Calculated properties

reaction HCOOH* → CHOH* + O* on Ru(10-15) precovered with 1.2 DMPD per nm², 1.69 nm² cell, dmpd: 2,4-dimethylpentadienyl
functional: harmonic transition-state theory on RPBE//rev-vdW-DF2
log10(kf/s⁻¹) at 200 °C: 4.9
log10(kf/s⁻¹) at 300 °C: 6.3
log10(kf/s⁻¹) at 400 °C: 7.3
log10 of the reverse rate coefficient in s⁻¹ per surface site at 300 °C, for unit coverages of the reacting species: -0.4

Langmuir–Hinshelwood step Ni(tmeda)Cl2* + AlI3* → Ni(tmeda)Cl* + AlClI3* on Al-terminated NiAl(100), tmeda: tetramethylethylenediamine
functional: harmonic transition-state theory on rev-vdW-DF2
remark: this method missed its lab check on barriers; the barrier may be far too high, as the path may not begin at the reactant's lowest pose; only an estimate, as no saddle converged; further bonds break past the saddle
log₁₀(k1/s⁻¹), forward step, per site with θ = 1 for each adsorbed reactant, T = 200 °C: 8.1
log₁₀(k1/s⁻¹), forward step, per site with θ = 1 for each adsorbed reactant, T = 300 °C: 9.0
log₁₀(k1/s⁻¹), forward step, per site with θ = 1 for each adsorbed reactant, T = 400 °C: 9.7

HCO* scission to CH* + O* on Si-terminated ZrSi2 (021) (axis convention c < a < b)
functional: harmonic transition-state theory on r2SCAN+rVV10//rev-vdW-DF2
remark: the same calculation in rev-vdW-DF2 missed its lab check on barriers; no saddle was found on the path
log10(kf/s⁻¹) at 200 °C: 6.5
log10(kf/s⁻¹) at 300 °C: 7.7
log10(kf/s⁻¹) at 400 °C: 8.5
log10 of the reverse rate coefficient in s⁻¹ per surface site at 300 °C, for unit coverages of the reacting species: -10.7

reaction Rh(EtCp)(chd)* → Rh(cyclo[CH2CHCHCHCHCH])(EtCp)* + H* on Rh(211) precovered with 7.9 O per nm², 1.78 nm² cell, chd: 1,3-cyclohexadiene
functional: harmonic transition-state theory on optB88-vdW//rev-vdW-DF2
remark: the same calculation in rev-vdW-DF2 missed its lab check on clean surfaces' barriers; the layer rearranges into a higher form than its reference, and a lower one may exist; an adsorbate's ring lies on the surface, and has nearly left its metal; may be too fast, as any rise to the separated fragments isn't counted
log10(kf/s⁻¹) at 200 °C: 1.1
log10(kf/s⁻¹) at 300 °C: 3.2
log10(kf/s⁻¹) at 400 °C: 4.7